Simulation summary

## H2O* → OH* + H* on acac-precovered Ru(0001) (2.5 acac/nm²), 1.59 nm² cell, acac: acetylacetonate
r2SCAN+rVV10//rev-vdW-DF2 results
remark: the same calculation in rev-vdW-DF2 missed its lab check on clean surfaces' barriers; the clean surface's cell may differ in width
energy of the transition state less that on the clean surface, both relative to the gas: -0.11 eV

## NiSi(010) surface step SiFCH3(ad) → SiCH3(ad) + F(ad) (Ni/Si-terminated, cell edges b < a < c)
optB88-vdW//rev-vdW-DF2 results
remark: the same calculation in rev-vdW-DF2 missed its lab check
activation barrier from the adsorbed reactant: 0.26 eV

## 4H-SiC (P63mc), pair made of a carbon interstitial and vanadium at the silicon position, 4H polytype, charge +2, spin 1/2, on the quasi-cubic site of Si, about Cs symmetry, nucleus: Si with 4 C at 1.87 to 1.90 Å, 4.09 Å from the atom with the most spin, mean of 2 alike
DD-PBE0 on HSE06 geometries results
net spin on the atom (in its Voronoi cell): 0.013 electrons

## SiO2 on biaxially strained Si0.5Ge0.5(001) (in-plane lattice constant of Si), Si dangling bond (backed by two Si and one Ge, a centre of the Pb family) with added F near the interface, 0.9 Å into the Si0.5Ge0.5 from interface 1
HSE06 results
remark: one site in one model; the site was built around H, so may be tight; a lower structure may be missing; not checked against measurements
passivation reaction energy (negative if exothermic) exchanging atoms with F2 molecules (Fermi level at mid-gap of Si0.5Ge0.5): -4.77 eV
passivation reaction energy (negative if exothermic) from HF, releasing 1/2 H2 (Fermi level at mid-gap of Si0.5Ge0.5): -1.87 eV

## MgO (Fm-3m), B on Mg's site next to Na on Mg's site, in its lowest form at each charge
r²SCAN results
remark: one charge would lose its carrier to a band; not checked against measurements
transition level above valence band (+1/0): -0.29 eV
pressure coefficient of the transition level's height above the valence band (+1/0): -12 meV/GPa
pressure coefficient of the transition level's depth below the conduction band (+1/0): 73 meV/GPa

## clean monoclinic HfO2(-111) surface, F atom (in C2F3O2; bonded to C; one of 3 alike) of reacted CF3COOH (split into C2F3O2 (on Hf) and H (on O)), coverage 0.76 per nm²
r2SCAN ΔSCF on r2SCAN+rVV10 geometries results
remark: not checked against measurements; other products may be lower
core-level F 1s binding-energy shift (relative to F bonded to C in gaseous CF3COOH): -1.36 eV
initial-state part of the F 1s shift (relative to F bonded to C in gaseous CF3COOH): -0.35 eV
final-state (screening) part of the F 1s shift (relative to F bonded to C in gaseous CF3COOH): -1.01 eV

## bare (010) β-Ga2O3, surface O atom (bonded to 2 Ga, and to Mo of the adsorbate; 0.2 Å above the adsorbate-free surface's top heavy atom) beside reacted MoO2Cl2 (split into ClMoO2 (on Ga and O) and Cl (on Ga)), coverage 0.73 per nm²
r2SCAN on r2SCAN+rVV10 geometries results
remark: the surface is metastable, as it has a lower form; other products may be lower
Bader charge of O (ground state): -1.22 e
Bader charge of O (with the core hole, counting its charge): -0.77 e

## surface step MoO2Br2* + H* → MoO2Br* + HBr* on Si-terminated tetragonal MoSi2(112) with 7.3 H per nm² already adsorbed, 1.24 nm² cell
r2SCAN+rVV10//rev-vdW-DF2 results
remark: the same calculation in rev-vdW-DF2 missed its lab check on clean surfaces' barriers; the surface itself rearranges; the layer rearranges into a higher form than its reference, and a lower one may exist
activation barrier from the separately adsorbed reactants: 1.56 eV

## N dangling bond (back-bonded to two Si) near the nitrided SiO2/Si(110) interface, 0.3 Å into the amorphous SiO2 from interface 2, total charge 0, reaction: N-H + H′2 → N-H′ + HH′
HSE06 + transition-state theory with a kT/h prefactor results
remark: one path at one site in one model; this method missed its lab check
log10 of the zero-point-corrected forward rate per second (at 125 °C): -26.8
log10 of the zero-point-corrected forward rate per second (at 400 °C): -10.3
log10 of the zero-point-corrected reverse rate per second (at 125 °C): -26.8
log10 of the zero-point-corrected reverse rate per second (at 400 °C): -10.4

## bare rutile TiO2(110), ordered monolayer of the phosphonic acid C18H39O3P (R-PO(OH)2 → RPO3H* + H*, R = octadecyl, H* on a surface anion), 3.49 molecules per nm², 2 per cell
optB88-vdW on rev-vdW-DF2 geometries results
remark: not checked against measurements; sensitive to the slab's thickness; protons moved, so the layer isn't quite the equation's product
reaction energy per molecule (from the uncoated surface and the gas, negative if favourable): -4.60 eV

## A-La2O3, germanium at the lanthanum position (Ge_La), net spin 0 μB at charge -1 and 1 μB at charge -2
HISS + one-dimensional multiphonon theory with HSE06 coupling results
remark: one charge is never the lowest (negative U); one vibration describes it poorly; such values missed their lab check badly, and real capture can be far faster
direct multiphonon capture cross-section at 300 K (electron capture at charge -1): 1.1e-24 cm²

## a single Nb adatom on W(100)
PBEsol results
remark: the same calculation in r2SCAN+rVV10 missed its lab check on metal adatoms
adsorption energy from the free atom (negative if bound): -8.105 eV